We ran ωB97X-D3(BJ) on the gas-phase abstraction Sb(N(CH3)2)3 + O → Sb(CH3NCH2)(N(CH3)2)2 + OH and found that its Hirshfeld charge of Sb in the first product is 0.47 e, its d(O–H) of the new bond in the second product is 0.98 Å, its O–H Mayer bond order in the second product (new bond) is 0.99 and its Hirshfeld charge of the oxygen atom in the second product is -0.17 e.